Simulation summary

Formula & Symmetry & System & Functional & Result \\
\hline
Ca4LaSe5 & I4/mmm & - & PBEsol & heat of formation -2.0 eV/atom \\
Ir2Cu3Al3 & P3m1 & (11-20) surface, 10.4 Å film & PBEsol & work function 4.8 eV \\
MgYAu$_{2}$Zn$_{2}$ & No. 164 & (11-20)-oriented surface, d$_{slab}$ = 4.4 Å & r2SCAN & work function 4.1 eV \\
L12 Pt$_{3}$Sn & - & palladium substitutional on tin, on 1 of 8 sublattice sites & MACE-MPA-0 (machine-learned potential) & energy of substitution 1.6 eV \\